Calculated properties

Compound  Space group  Case  Functional  Remark  Result
dried amorphous SiO2, with strained, exposed Si and 1.4 free OH per nm²  -  O atom (bonded to C, and to Si of the surface) of intact adsorbed tBuCOOH, coverage 0.69 per nm²  r2SCAN on r2SCAN+rVV10 geometries  one small patch, and a learned potential made the glass; the surface is metastable, as it has a lower form; at best metastable, as a reacted form is lower  Bader charge of O (ground state) -1.32 e; Bader charge of O (with the core hole, counting its charge) -0.77 e; adsorbate's gain of Bader electrons with the core hole (which overstates the charge transfer) 0.14
amorphous HfO2 with 6.7 OH groups/nm²  -  surface O atom (bonded to 3 Hf; 3.9 Å below the adsorbate-free surface's top heavy atom) beside intact adsorbed Si(OEt)4, adsorption density 0.84 nm⁻²  r2SCAN on r2SCAN+rVV10 geometries  one small patch, and a learned potential made the glass; a bond of the surface opens  Bader charge of O (ground state) -1.25 e; Bader charge of O (with the core hole, counting its charge) -0.77 e
alpha-Al2O3  R-3c  vacancy of O next to a vacancy of O, charge -2, atom: O with 3 Al at 1.79 to 1.85 Å, 2.5 Å from the defect  DFT-r2SCAN  leaves out electrons in basins with no nucleus  Bader charge of O (ground state) -1.66 e; change in the Bader charge of O (from the perfect crystal) 0.01 e
amorphous InGaZnO4 with 6.9 OH groups/nm²  -  O atom (in C5H8InO3; bonded to H and In; accepting an H bond from O) of the adsorbed product of the step O-In(acac)2* + H2O → O-In(OH)(acac)* + Hacac (earlier: In(acac)3 binds at O-H and loses acac as Hacac), adsorption density 0.86 nm⁻²  r2SCAN on r2SCAN+rVV10 geometries  one small patch, and a learned potential made the glass; the surface is metastable, as it has a lower form; the product may have lower forms  Bader charge of O (ground state) -1.23 e; Bader charge of O (with the core hole, counting its charge) -0.74 e; adsorbate's gain of Bader electrons with the core hole (which overstates the charge transfer) 0.20